grain boundary diffusion of Co along the Σ5 (210)[001] symmetric tilt grain boundary in fcc Rh by DFT-PBEsol (remark: the same calculation in r2SCAN missed its lab check) => migration barrier of the pair of substitutional Co and a vacancy on Rh sites (along [001]) 1.37 eV, migration barrier of the pair of substitutional Co and a vacancy on Rh sites (along [1-20]) 1.72 eV, migration barrier of the Co interstitial or interstitialcy (along [001]) 1.41 eV, migration barrier of the Co interstitial or interstitialcy (along [1-20]) 2.05 eV